## SnGe2SiO8 (Imm2)
DFT-PBEsol results
Θ_D (elastic): 704.1 K